DFT results

Calculations on a Br-for-S substitution (next to 5 Ag) in monoclinic Ba₂LaAg₅S₆ (No. 12) (substitution level 1/12) with HSE06 (remark: doubtful: it includes the strain energy of another functional's geometry) yield a substitution energy E_sub of 0.97 eV.

With PET-OMAD-S (machine-learned potential), we obtain for a Pd-for-Rh substitution in tetragonal IrRhNi₂ (No. 119) (substitution level 1/9) a substitution energy E_sub of 0.45 eV.

With MACE-MPA-0 (machine-learned potential), we obtain for a Bi-for-Cu substitution in stannite-type Cu₂ZnSnSe₄ (substitution level 1/10) a substitution energy E_sub of 1.26 eV.

With MACE-MPA-0 (machine-learned potential), we obtain for a Cu-for-Ni substitution in trigonal Ni₂In₃ (No. 164) (substitution level 1/12) a substitution energy E_sub of 0.52 eV.

With r2SCAN, we obtain for an Al-for-Bi substitution (site 1 of 2) in rhombohedral BaBiO₃ (substitution level 1/8) a substitution energy E_sub of -3.49 eV.

Calculations on an Au-for-Cu substitution (5-fold site) in tetragonal La₂PdCu₃Zn₄ (No. 115) (substitution level 1/12) with PBEsol yield a substitution energy E_sub of -0.98 eV.

Calculations on a Ni-for-Au substitution (4-fold site) in orthorhombic BaAu₂GaAl (No. 67) (substitution level 1/12) with HSE06 yield a substitution energy E_sub of 0.77 eV.

With r2SCAN, we obtain for an Y-for-Hf substitution (site 4 of 4) in rhombohedral Hf₇C₃ (No. 166) (substitution level 1/28) a substitution energy E_sub of 1.03 eV.

Calculations on a Zr-for-Ca substitution in cubic BaCaZnIn (No. 216) (substitution level 1/8) with r²SCAN+D3(BJ) (remark: doubtful) yield a substitution energy E_sub of 1.15 eV.

With r²SCAN+rVV10, we obtain for a Nb-for-W substitution in a sheet of ordered W₀.₅Mo₀.₅S₀.₅Se₁.₅ (substitution level 1/6) a substitution energy E_sub of -0.86 eV.

Calculations on a Te-for-Bi substitution (site 2 of 2) in monoclinic LaY₅Bi₆ (No. 12) (substitution level 1/18) with HSE06 yield a substitution energy E_sub of -1.17 eV.

With r²SCAN+rVV10, we obtain for a Pd-for-Pt substitution (11-fold site) in tetragonal Pt₅SnP (No. 123) (substitution level 1/20) a substitution energy E_sub of -0.28 eV.

Calculations on a Ge-for-As substitution (site 2 of 3) in orthorhombic La₂AgCu₃As₄ (No. 21) (substitution level 1/12) with r2SCAN (remark: doubtful) yield a substitution energy E_sub of 0.36 eV.

Calculations on Sb substituting for Si in FeAl3Si2 (Pbcn) (1 in 8) with r2SCAN yield a substitution energy E_sub of 0.83 eV.

With MACE-MPA-0 (machine-learned potential), we obtain for a Sb-for-Si substitution (site 6 of 14) in triclinic ordered Ge₀.₁₂₅Si₀.₈₇₅ (No. 1) (substitution level 1/28) a substitution energy E_sub of 0.53 eV.

With r²SCAN+D3(BJ), we obtain for a Br-for-Se substitution in orthorhombic TaW₃S₆Se₂ (No. 25) (substitution level 1/4) a substitution energy E_sub of -0.24 eV.

With MS-PBEl, we obtain for a N-for-O substitution (next to 2 In and 1 Ir) in monoclinic IrInO₄ (No. 14) (substitution level 1/16) (remark: doubtful: it includes the strain energy of another functional's geometry) a substitution energy E_sub of 3.53 eV.

Calculations on a Sn-for-Ge substitution (6-fold site) in trigonal Ta₁₀Ge₇ (No. 162) (substitution level 1/14) with MACE-MPA-0 (machine-learned potential) yield a substitution energy E_sub of 2.26 eV.

Calculations on S substituting for P (9-fold site) in CaRu6P4 (P-6m2) (1 in 12) with r2SCAN yield a substitution energy E_sub of 1.50 eV.

With SevenNet-l3i5 (machine-learned potential), we obtain for a Mn-for-Ta substitution in C14 TaCo₂ (substitution level 1/12) a substitution energy E_sub of 0.65 eV.

With PET-OMat-S (machine-learned potential), we obtain for Zn substituting for Ni in NiAl3 (Pmmm) (1 in 8) a substitution energy E_sub of 1.41 eV.

Calculations on a Cd-for-Ga substitution in rhombohedral Mg₂PtGaO₆ (No. 146) (substitution level 1/4) with HSE06 yield a substitution energy E_sub of 3.99 eV.

With r²SCAN+SOC, we obtain for a Mo-for-Ta substitution in monoclinic ZrTaIr₂Si₂ (No. 11) (substitution level 1/4) (remark: doubtful: it includes the strain energy of another functional's geometry) a substitution energy E_sub of 0.78 eV.

With LDA, we obtain for an In-for-Zn substitution (site 1 of 2) in tetragonal Mg₈LaZn₄ (No. 139) (substitution level 1/16) (remark: doubtful: it includes the strain energy of another functional's geometry) a substitution energy E_sub of -0.17 eV.